Simulation summary

With r²SCAN, we obtain for C-doped SiGe (F-43m, 8.7×10²⁰ cm⁻³, 3.7% of Si sites substituted) (chemically ordered alloy, ordered neutral dopants, lattice constants fixed at pristine r2SCAN values, dopant site symmetry -43m) (remark: not checked against measurements) a mean nearest-neighbor distance of C of 2.134 Å, a displacement of C from the lattice site of 0.00 Å and a mean nearest-neighbor distance of the replaced atom in the undoped host of 2.402 Å. With r²SCAN, we obtain for Si (Fd-3m) with C on 1.85% of the Si sites (9.2×10²⁰ cm⁻³) (periodic array of neutral dopants, at the undoped r2SCAN lattice, site symmetry -43m) (remark: not checked against measurements) a mean nearest-neighbor distance of C of 2.052 Å, a displacement of C from the lattice site of 0.00 Å and a mean nearest-neighbor distance of the replaced atom in the undoped host of 2.357 Å. With r²SCAN, we obtain for C-doped InAs (F-43m, 5.6×10²⁰ cm⁻³, 3.12% of In sites substituted) (charge-neutral periodic doping, cell fixed to the undoped r2SCAN+rVV10 lattice, dopant site symmetry -43m) (remark: not checked against measurements) a mean nearest-neighbor distance of C of 2.145 Å, a displacement of C from the lattice site of 0.00 Å and a mean nearest-neighbor distance of the replaced atom in the undoped host of 2.634 Å. Calculations on C-doped GaAs (F-43m, 8.1×10²⁰ cm⁻³, 3.7% of Ga sites substituted) (r2SCAN cell size and shape kept as before doping, periodically spaced neutral dopants, local point group -43m) with r²SCAN (remark: not checked against measurements) yield a mean nearest-neighbor distance of C of 2.172 Å, a displacement of C from the lattice site of 0.00 Å and a mean nearest-neighbor distance of the replaced atom in the undoped host of 2.454 Å.